compound & space group & case & method & remark & result \\
\hline
Ag1 Cu1 F4 & P21/c, No. 14 & - & PBE+D3(BJ) & - & volume 13.2 Å³ per atom \\
Ga1 P6 Sb1 & R3m, No. 160 & (11-20) slab, 18.2 Å slab & DFT-PBEsol & - & surface energy σ 0.42 J/m^2 \\
S1 Se1 Sn1 & - & two-dimensional structure & DFT-PBE & doubtful & electron affinity 5.43 eV \\
L21 Ru2FeSn & - & (110) slab, 6.5 Å slab & DFT-PBEsol & - & density of states N(E) averaged over approximately E_F ± 0.2 eV 1.069 states/eV per atom; electron spin polarization in an energy window around E_F 11.55 %; largest local spin magnetic moment μ_spin 2.922 Bohr magnetons \\
Si6 Ta2 W1 & C222, No. 21 & (001) slab, 6.6 Å slab & DFT-PBE & - & surface energy σ 2.23 J/m^2 \\
AuCuSn2 & P-3m1 & - & DFT-PBEsol & doubtful: the average over energy may be far from the value at the Fermi level itself, and can even change the other way & density of states N(E) averaged over approximately E_F ± 0.4 eV 0.334 states/eV per atom \\
GaAl4P4As & R3m & (11-20) surface, 7.8 Å film & DFT-PBEsol & doubtful: the cell isn't fully relaxed & electron affinity 4.42 eV \\
Mg1 O4 Zn3 & P3m1, No. 156 & substitutional F impurity at the O site (F_O) (site 2 of 4), sublattice concentration 1/16 & DFT-PBEsol & - & ΔE_sub 0.32 eV \\